Calculated properties

According to HSE06 on r²SCAN geometries, an O atom (neighbours In at 2.09 Å (which has 4 O), In at 2.19 Å (5 O), In at 2.37 Å (6 O), In at 2.46 Å (6 O); 2.35 Å from the defect) at an O vacancy (charge +1; the missing O was bonded to 4 In; nearest metals In at 2.0 Å, In at 2.2 Å, In at 2.3 Å, In at 2.7 Å and In at 3.4 Å) in amorphous In2O3 (remark: not checked against measurements; a learned potential made the glass; it may ionize in a larger cell; this form is never the stable one in HSE06) has an isotropic ¹⁷O hyperfine coupling of -39.0 MHz, a principal ¹⁷O hyperfine value (smallest in size) of -30.1 MHz, a principal ¹⁷O hyperfine value (middle in size) of -30.2 MHz and a principal ¹⁷O hyperfine value (largest in size) of -56.8 MHz.

According to r2SCAN, cubic RuAl (ruthenium monoaluminide) [Pm-3m] (biaxial tension, ε_xx = ε_yy, σ_zz = 0, z ⊥ (111)) (remark: run without spin, though a magnetic state lies lower at the highest stress) has a distance between the Ru-Al neighbours that the load stretches most (at 0% biaxial strain) of 2.582 Å, a distance between the Ru-Al neighbours that the load stretches most (at 0.8% biaxial strain) of 2.599 Å, a distance between the Ru-Al neighbours that the load stretches most (at 2% biaxial strain) of 2.624 Å, a distance between the Ru-Al neighbours that the load stretches most (at 4% biaxial strain) of 2.668 Å, a distance between the Ru-Al neighbours that the load stretches most (at 6% biaxial strain) of 2.712 Å and a distance between the Ru-Al neighbours that the load stretches most (at 8% biaxial strain) of 2.757 Å.

According to LAK on r²SCAN geometries, an O atom (bonded to 3 In and 1 Zn; 3.30 Å from the defect) at an O vacancy (charge 0; the missing O was bonded to 2 In and 1 Zn; nearest metals Zn at 1.7 Å, In at 1.7 Å, In at 2.1 Å, In at 3.2 Å and In at 3.4 Å) in non-crystalline In-Zn oxide of metal composition In:Zn = 1:1 (remark: such values missed their lab check; a learned potential made the glass) has a quadrupole coupling C_Q of ¹⁷O of 1.46 MHz.

At the HSEsol level, a vacancy of Ge next to interstitial H in rutile GeO2 [P42/mnm] (in its lowest form at each charge) (remark: the supercell may bias an open shell's anisotropy; not checked against measurements) shows a lowest principal value of the elastic dipole (positive if it expands the crystal) (charge -2, Fermi level at the valence band top) of -0.2 eV, a middle principal value of the elastic dipole (positive if it expands the crystal) (charge -2, Fermi level at the valence band top) of 9.5 eV and a highest principal value of the elastic dipole (positive if it expands the crystal) (charge -2, Fermi level at the valence band top) of 13.3 eV.

At the LAK on r²SCAN geometries level, a Zn atom (neighbours O at 1.90, 1.93 and 2.00 Å; nearest metal Zn at 2.62 Å; 1.88 Å from the defect) at an O vacancy holding one H (charge 0; as H on metal; the missing O was bonded to 4 Zn; nearest metals Zn at 1.9 Å, Zn at 1.9 Å, Zn at 1.9 Å, Zn at 2.7 Å and Zn at 2.9 Å) in non-crystalline Ga-Zn oxide of metal composition Ga:Zn = 1:5 (remark: a learned potential made the glass; it may ionize in a larger cell; this form is never the stable one in HSE06) shows a net s spin on the atom (in its PAW sphere) of 0.051 electrons, a net p spin on the atom (in its PAW sphere) of 0.054 electrons and a net d spin on the atom (in its PAW sphere) of 0.012 electrons.

At the rev-vdW-DF2//r²SCAN+rVV10 level, an inhibitor layer of 3-hexyne (bound by hexyne → C6H9* + ½ H2) on bare Cu(111) slab (cell footprint 1.48 nm²) (remark: r2SCAN+rVV10 missed its lab check on layers' densities and losses) shows a reaction energy per added molecule (from 0 to 0.7 per nm²) of -0.55 eV, a reaction energy per added molecule (from 0.7 to 1.3 per nm²) of -0.44 eV, a reaction energy per added molecule (from 1.3 to 2 per nm²) of -0.48 eV, a reaction energy per added molecule (from 2 to 2.7 per nm²) of -0.19 eV and a reaction energy per added molecule (from 2.7 to 3.4 per nm²) of 0.34 eV.

At the r2SCAN level, CsCl-type RhAl(110) capped with a thin melt-quenched TiN layer (layer atom density 44 per nm², sample mean (N = 2), simulation cell area 100 Å²) (remark: not checked against measurements; a learned potential made the layer; so thin a layer can crystallize, which makes the result depend on the cell; a wider cell would probably scatter more) shows a fraction of reflected electrons that keep their in-plane wavevector of 0.68 and a fraction of electrons reflected into another band of 0.21.

At the PBEsol level, orthorhombic LuPtGe [Pnma] (r²SCAN meta-GGA geometry, axes labelled c, a, b from longest to shortest) shows a product ρλ of resistivity and mean free path (constant mean free path, along a) of 19.8 ×10⁻¹⁶ Ω m², a product ρλ of resistivity and mean free path (constant mean free path, along b) of 11.9 ×10⁻¹⁶ Ω m², a product ρλ of resistivity and mean free path (constant mean free path, along c) of 24.8 ×10⁻¹⁶ Ω m² and a product ρλ of resistivity and mean free path (constant mean free path, from the conductivity's mean over directions) of 17.2 ×10⁻¹⁶ Ω m².

At the LC-ωPBE-D3(BJ)/SMD//B3LYP-D4 level, the aqueous oxidation of the Si-Si bond of Si(SiH3)(PH2)(OH)-SiH3 (a cluster model of silicon with phosphorus) by HO2⁻ (extra explicit H2O: 3, etchant: 1 mol/L, reaction type: multistep oxidation) (remark: this method missed its lab check) shows a Gibbs energy barrier at 25 °C (largest rise from the reactants or any minimum reached first) of 61.4 kJ/mol and a log10 of the Eyring rate per bond in s⁻¹ (25 °C, 1 mol/L of etchant) of 2.0.

At the PBEsol ΔSCF on HSE06 geometries level, the mean line of the regular Si atoms inside the Si in a stack of pseudomorphic Ge on Si(001) (remark: one small model of the interface) shows a core-level Si 2p binding energy (from the valence band maximum of Ge, calibrated to one measured line) of 100.46 eV.

According to RPBE on rescaled r²SCAN geometries, a free-standing 1.07 nm thick (111) film of NiAl [Pm-3m] (13 atomic layers, both faces Al-terminated, with 7.1 N atoms/nm² adsorbed in an ordered layer on the top face) has a density of states at the Fermi level (per atom of the conductor) of 0.456 states/(eV atom).

At the transition-state theory on rev-vdW-DF2//r²SCAN+rVV10 level, the reaction O-H* + Ru(dmbd)(CO)3 → O-Ru(CO)3(dmbd·H)* (Ru(dmbd)(CO)3 = tricarbonyl(2,3-dimethylbutadiene)ruthenium) at a full inhibitor layer of butylphosphonic acid (bound by BuPO3H2 + OH* → PC4H10O3* + H2O; 3.4 per nm²), less one molecule per cell, on OH-terminated amorphous SiO₂ (4.1 OH nm⁻²) (1.45 nm² periodic slab, gas held at 10 Pa) (remark: not checked against measurements; an unconfirmed saddle; one patch of a glass that a learned potential made; the product can fall back, so it assumes a further step that takes 1 s; the slab has a lower form; with estimated vibrations) shows a log10 of the net rate per site in s⁻¹, ignoring competing reactions (150 °C) of -19.9, a log10 of the net rate per site in s⁻¹, ignoring competing reactions (250 °C) of -18.8 and a log10 of the net rate per site in s⁻¹, ignoring competing reactions (350 °C) of -18.0.

At the HSE06 level, a Ce_{In} center in w-indium mononitride (chemical potentials referenced to the elemental phases) (remark: an unsure finite-size correction; a hybrid suits this metal reservoir poorly; not checked against measurements) shows a formation energy with Fermi level in mid gap of -4.48 eV, a most stable charge with Fermi level in mid gap of 1 e and a formation energy with Fermi level at valence band top (charge +1) of -4.82 eV.

According to RPBE//rev-vdW-DF2, SiN on Si-terminated MnP-type RhSi(011), axes b < a < c (remark: the same calculation in rev-vdW-DF2 missed its lab check) has a formation energy (against NH3(g), SiH4(g) and H2(g)) of 0.80 eV.

According to optB88-vdW//rev-vdW-DF2, the elementary step cyclo[C(CH₂)CHCHCHCHCH]* → cyclo[C(CH)CHCHCHCHCH]* + H* on the Mo(110) surface (remark: the same calculation in rev-vdW-DF2 missed its lab check) has an activation barrier from the adsorbed reactant of 0.86 eV.

At the optB88-vdW//rev-vdW-DF2 level, the reaction Ta(NH2)Cp(CO)* → TaCp(CO)* + NH2* on N-terminated ε-TaN(10-11) (remark: this method puts whole depositions too far uphill) shows a reaction energy (each species adsorbed separately) of -0.67 eV.